Simulation summary

[DFT (LDA)] HfAgGe in I4/mmm (remark: doubtful: it includes the strain energy of another functional's geometry): formation energy = -0.46 eV per atom
[PET-OMAD-S (machine-learned potential)] AsSbSeTe2, sheet: formation energy = -0.10 eV per atom
[PBE+D3(BJ)] W4Se5Te3 in P3m1: formation energy = -0.35 eV per atom
[DFT-PBEsol] rock salt zirconium monoxide in Fm-3m: formation energy = -2.48 eV per atom
[DFT-PBE] TiTaNb₂ in Pmmm: formation energy = 0.04 eV per atom
[DFT-PBE] L12 AgPt3 in Pm-3m (remark: doubtful: it includes the strain energy of another functional's geometry): formation energy = 0.06 eV per atom
[rev-vdW-DF2] ordered In₀.₅Ga₀.₅O in P6₃/mmc: formation energy = -1.59 eV per atom
[revPBE+D3(BJ)] Cs₂PbSnI₆ in P4/m (remark: doubtful: it includes the strain energy of another functional's geometry): formation energy = -1.31 eV per atom
[PET-OMAD-S (machine-learned potential)] Al₃B₃N₅P in Amm2: formation energy = -0.43 eV per atom
[PET-OMat-S (machine-learned potential)] CdZn₂Te₃ in C222: formation energy = -0.34 eV per atom
[TPSS] PdP₂ (palladium diphosphide) in C2/c (remark: doubtful: it includes the strain energy of another functional's geometry): formation energy = -0.37 eV per atom
[DFT-PBE] Ga₂YBN₄ in Cm (remark: doubtful: it includes the strain energy of another functional's geometry): formation energy = -0.35 eV per atom
[DFT-r2SCAN] Na3H6VO7 in R3 (remark: doubtful: it includes the strain energy of another functional's geometry): formation energy = -1.69 eV per atom
[DFT-PBEsol] Na3NbS4 in P-43m: formation energy = -1.04 eV per atom
[PET-OMat-S (machine-learned potential)] WPtSe4, sheet: formation energy = -0.21 eV per atom
[DFT-PBE] Mg6LuSc in P-6m2: formation energy = -0.03 eV per atom
[DFT-r2SCAN] Ti₇NbC₄ in R3m (remark: doubtful: it includes the strain energy of another functional's geometry): formation energy = -0.76 eV per atom
[DFT (LDA)] Hf₂Nb in P-3m1 (remark: doubtful: it includes the strain energy of another functional's geometry): formation energy = 0.20 eV per atom
[rSCAN] Ga₄Al₃As₇ in R3m (remark: doubtful: it includes the strain energy of another functional's geometry): formation energy = -0.54 eV per atom
[SevenNet-0+D3(BJ) (machine-learned potential)] Li₆LaYSb₄ in P2/m: formation energy = -0.90 eV per atom
[DFT-PBE] AgInBi₂ in Immm: formation energy = 0.10 eV per atom
[DFT (LDA)] SnO in Cmce (remark: doubtful: it includes the strain energy of another functional's geometry): formation energy = -1.23 eV per atom; vs experiment: SnO (tetragonal, P4/nmm): formation enthalpy = -286 kJ/mol, or -1.48 eV/atom
[PET-OMat-S (machine-learned potential)] In₄GaSc₃N₈ in P3m1: formation energy = -0.66 eV per atom
[DFT-PBEsol] TaWS2Te2, sheet: formation energy = -0.55 eV per atom
[rev-vdW-DF2] PbGeCO in P3m1: formation energy = -0.09 eV per atom
[DFT-PBEsol] HfV₄N₅ in I4/m: formation energy = -1.36 eV per atom
[PBEsol+D3] HgBrI in P-4m2 (remark: doubtful: it includes the strain energy of another functional's geometry): formation energy = -0.61 eV per atom
[DFT-r2SCAN] Ta₂CN in P3m1: formation energy = -0.50 eV per atom
[DFT-r2SCAN] BaAl₂ZrO₆ in R32: formation energy = -3.15 eV per atom
[SevenNet-0 (machine-learned potential)] NbMnC in Pnc2: formation energy = -0.13 eV per atom
[PBE+rVV10L] ScNbO₄ (scandium niobate) in Cmmm (remark: doubtful: it includes the strain energy of another functional's geometry): formation energy = -3.02 eV per atom
[DFT-PBE] PbAl₂ZrO₆ in R32: formation energy = -2.54 eV per atom